Simulation summary

With r2SCAN+D3(BJ)+SOC, we obtain for VMoN2 in Amm2 a heat of formation of -1.0 eV atom⁻¹.
Calculations on O₆SnSr₂Zr in C2/m, #12 with MACE-MPA-0 (machine-learned potential) yield a bulk modulus of 145 GPa.
With HSE06, we obtain for NbPt₂Zn in P4/mmm, #123 a density of states N(E) averaged over approximately EF ± 0.2 eV of 0.254 states/eV per atom, a Voigt–Reuss–Hill shear modulus of 102.1 GPa, an E_Hill of 264.1 GPa, an elastic constant C11 of 391.9 GPa, an elastic constant C12 of 96.86 GPa and an elastic constant C13 of 163.9 GPa.
Calculations on KLaSe₂ in P3̄m1, #164 with B3LYP yield a calculated energy gap of 3.6 eV.
With PET-OMat-S (machine-learned potential), we obtain for TaPdZn2 in P4/mmm an elastic constant C44 of 91.38 GPa, a Voigt-Reuss-Hill Poisson ratio ν_VRH of 0.346, a polycrystalline longitudinal sound velocity of 4.315 km s⁻¹, an isotropic aggregate VS of 2.094 km s⁻¹ and a ΘD (elastic) of 282.1 K.
Calculations on KPt₂Se₃ in R3̄m, #166 with SCAN (remark: doubtful: it includes the strain energy of another functional's geometry) yield a heat of formation of -0.8 eV atom⁻¹.
Calculations on SrCdO2 in P4/mmm with PBEsol yield a cell volume per atom of 15 Å3/atom.
Calculations on K₄NiS₈Sb₂ in P1̄, #2 with HISS+SOC yield a me* of 1.31 m0.